First-principles data

formula & space group & system & theory & result \\
\hline
Ba2AgO3 & Immm & - & rVV10 & density of states within about 0.4 eV of the Fermi level 0.120 states/eV per atom \\
MgNi3PdAg4 & Imm2, no. 44 & - & r2SCAN & density of states within about 0.4 eV of the Fermi level 0.684 states/eV per atom; spin polarisation near the Fermi level -48.67 %; largest spin moment on one atom 0.542 μB; energy of mixing from MgPd4Ag4 and MgNi4Ag4 in the I4/mmm structure 11.31 meV/atom \\
MgCuSb & Cmc21 & - & r²SCAN+D4+SOC & density of states within about 0.4 eV of the Fermi level 0.117 states/eV per atom \\
CoAuSn6 & R-3, no. 148 & Au-site Ag, 1 out of 4 & r2SCAN & density of states within about 0.4 eV of the Fermi level 0.483 states/eV per atom \\
Fe5Co3 & P4/mmm, no. 123 & neutral Co-site vacancy (site 1 of 2), 32-site supercell & BEEF-vdW & density of states within about 0.4 eV of the Fermi level 0.586 states/eV per atom; spin polarisation near the Fermi level -44.39 %; net spin moment of the cell 71.76 μB; largest spin moment on one atom 2.771 μB \\
Eu5Bi3 & P63/mcm, no. 193 & - & r2SCAN & density of states within about 0.4 eV of the Fermi level 2.956 states/eV per atom; spin polarisation near the Fermi level 99.15 %; largest spin moment on one atom 7.035 μB \\
Zr7TiN8 & P4/mmm & neutral Zr vacancy (site 1 of 3), 32-atom cell & r2SCAN & density of states within about 0.4 eV of the Fermi level 0.342 states/eV per atom \\
ZrNbRuC & P-6m2, no. 187 & Nb-site W, 1 out of 8 & PBEsol & density of states within about 0.4 eV of the Fermi level 0.610 states/eV per atom \\
HfRh2Zn & Fm-3m & neutral H interstitial, 32-atom cell & GAM & density of states within about 0.4 eV of the Fermi level 0.341 states/eV per atom \\
CuAgRhI6 & R3, no. 146 & - & r²SCAN+D3(BJ) & density of states within about 0.4 eV of the Fermi level 0.770 states/eV per atom; energy of mixing from Cu2RhI6 and Ag2RhI6 in the R-3 structure 1.546 meV/atom \\
A15 V3Sb & - & - & rev-vdW-DF2 & density of states within about 0.4 eV of the Fermi level 0.879 states/eV per atom \\
YRhSb & F-43m & Sc substituting for Y, 1 in 8 & r2SCAN & density of states within about 0.4 eV of the Fermi level 0.845 states/eV per atom \\